Calculated properties

Task: estimate the r2SCAN on r2SCAN+rVV10 geometries result for an O atom (in OH; bonded to H, and to Si of the surface; donating an H bond to O) of reacted O2 (split into 2 × OH (with H from the slab, on Si)) on (0001) face of SiC (4H polytype) in which every outermost silicon atom carries one hydrogen atom (areal coverage of 1.02 per square nanometer) (remark: other products may be lower).
Answer: initial-state Bader charge of O (no core hole) -1.47 e, O Bader charge (core-hole state, incl. hole charge) -0.86 e and number of electrons gained by the adsorbate on core-hole formation from Bader analysis, which overestimates the charge transfer 0.21

Task: estimate the r2SCAN on r2SCAN+rVV10 geometries result for a surface O atom (bonded to 3 Ir; 3.2 Å below the surface's top heavy atom; one of 6 alike) of clean (110)-oriented IrO2 surface (remark: the thin slab distorts).
Answer: initial-state Bader charge of O (no core hole) -0.82 e and O Bader charge (core-hole state, incl. hole charge) -0.60 e

Task: estimate the r2SCAN on r2SCAN+rVV10 geometries result for an O atom (bonded to 3 Cu of the surface) of reacted HO2 (split into OH (on Cu) and O (on Cu)) on clean Cu(111) (areal coverage of 1.14 per square nanometer) (remark: other products may be lower).
Answer: initial-state Bader charge of O (no core hole) -0.98 e, O Bader charge (core-hole state, incl. hole charge) -0.73 e and number of electrons gained by the adsorbate on core-hole formation from Bader analysis, which overestimates the charge transfer 0.76

Q: What does r²SCAN give for a N substitutional on O in anatase titanium dioxide (charge -1, atom: O with 3 Ti at 1.89 to 2.12 Å, 4.0 Å from the defect)?
A: The ground-state partial charge on oxygen from Bader analysis is -1.16 e and the O Bader charge variation ΔQ with respect to the perfect lattice is 0.00 e.

Q: What does r2SCAN on r2SCAN+rVV10 geometries give for a surface O atom (bonded to 3 Al, and to Zr of the adsorbate; level with the adsorbate-free surface's top heavy atom; one of 3 alike) beside intact adsorbed Zr(NEtMe)4 on clean α-Al2O3(0001) (areal coverage of 0.73 per square nanometer)?
A: The initial-state Bader charge of O (no core hole) is -1.62 e, the O Bader charge (core-hole state, incl. hole charge) is -0.94 e and the difference between the highest and lowest initial-state O 1s shifts of like atoms is 0.06 eV.

Q: What does r²SCAN give for a Zn substitutional on Sn in rutile tin dioxide [No. 136] (charge -2, atom: O with 2 Sn at 1.99 to 2.01 Å and 1 Zn at 2.11 Å, 2.1 Å from the defect)?
A: The ground-state partial charge on oxygen from Bader analysis is -1.29 e and the O Bader charge variation ΔQ with respect to the perfect lattice is 0.00 e.

Q: What does r²SCAN give for a Ge substitutional on La in A-lanthanum oxide (charge +1, atom: O with 5 La at 2.39 to 2.85 Å, 3.6 Å from the defect)?
A: The ground-state partial charge on oxygen from Bader analysis is -1.40 e and the O Bader charge variation ΔQ with respect to the perfect lattice is 0.04 e.

Task: estimate the r²SCAN result for interstitial O in Ta [Im-3m] (most stable site, O next to 6 Ta).
Answer: Bader charge on O -1.40 e and Bader atomic volume of oxygen 8.7 Å^3

Task: estimate the r2SCAN on r2SCAN+rVV10 geometries result for a surface O atom (bonded to 2 Zr, and to Hf of the adsorbate; 0.1 Å above the adsorbate-free surface's top heavy atom) beside intact adsorbed HfCl4 on pristine monoclinic ZrO2(-111) (areal coverage of 0.75 per square nanometer) (remark: partly dissociated, with a bond stretched by over 18%).
Answer: initial-state Bader charge of O (no core hole) -1.28 e and O Bader charge (core-hole state, incl. hole charge) -0.79 e

Task: estimate the r²SCAN result for a vacant Si site in low quartz (silica) (charge 0, atom: O with 2 Si at 1.59 Å, 2.5 Å from the defect).
Answer: ground-state partial charge on oxygen from Bader analysis -1.62 e and O Bader charge variation ΔQ with respect to the perfect lattice 0.00 e

Q: What does r2SCAN on r2SCAN+rVV10 geometries give for a surface O atom (bonded to 3 Mo, and to B of the adsorbate; 0.1 Å above the adsorbate-free surface's top heavy atom) beside intact adsorbed BF3 on Mo(110) with one threefold-site O atom per two top-layer Mo atoms (2×1 periodicity) (areal coverage of 0.89 per square nanometer)?
A: The initial-state Bader charge of O (no core hole) is -1.31 e and the O Bader charge (core-hole state, incl. hole charge) is -0.86 e.

Q: What does r²SCAN give for a Ba substitutional on Hf in monoclinic hafnium oxide [No. 14] (in the q = -2 charge state)?
A: The mean net Bader charge of 2 oxygen atoms located 2.4 Å from the center of the defect (algebraically lower of 2 site types there) is -1.31 e, the net Bader charge of one oxygen atom located 2.4 Å from the center of the defect, for the higher-valued of 2 kinds of site there is -1.27 e, the O Bader charge (one atom, 2.5 Å from the defect center) is -1.33 e, the mean net Bader charge of 2 oxygen atoms located 2.6 Å from the center of the defect (algebraically lower of 2 site types there) is -1.35 e, the net Bader charge of one oxygen atom located 2.6 Å from the center of the defect, for the higher-valued of 2 kinds of site there is -1.28 e and the Hf Bader charge (one atom, 3.4 Å from the defect center) is 2.61 e.

Q: What does r²SCAN give for an Al substitutional on Sc in cubic scandium oxide [No. 206] (net charge 0, on the scandium lattice site with 6 Sc–O bonds of 2.12 Å)?
A: The average Bader charge of 6 O atoms 2.0 Å from the defect center is -1.46 e, the average Bader charge of 6 Sc atoms 3.2 Å from the defect center is 2.07 e, the average Bader charge of 3 Sc atoms 3.7 Å from the defect center is 2.07 e and the average Bader charge of 2 Sc atoms 4.9 Å from the defect center is 2.08 e.

Task: estimate the r²SCAN result for an O atom (bonded to 2 Al at 1.76 to 1.79 Å and 1 Ti at 2.18 Å; 2.1 Å into the amorphous Al2O3 from the electrode's outer plane) in a stack of TiN(001)–amorphous Al2O3–TiN(001) junction (remark: one small model of the interface; the stack has a lower, rebuilt form).
Answer: ground-state atoms-in-molecules (AIM) charge on O -1.64 e and core-hole-induced increase in on-site electron occupation for bands within about 1 eV of EF -0.01

Task: estimate the r²SCAN result for an O–Al defect pair (O_N–Al_Si) in beta-silicon nitride [No. 176] (charge 0, on the N site with 3 Si at 1.73 Å, atom: O with 2 Si at 1.74 Å and 1 Al at 1.89 Å, part of the defect).
Answer: ground-state partial charge on oxygen from Bader analysis -1.69 e

Task: estimate the r²SCAN result for a vacancy–Cl defect pair (Va_O–Cl_O) in cuprite (cuprous oxide) (charge -1, atom: O with 4 Cu at 1.82 to 1.90 Å, 4.2 Å from the defect).
Answer: ground-state partial charge on oxygen from Bader analysis -1.09 e and O Bader charge variation ΔQ with respect to the perfect lattice 0.01 e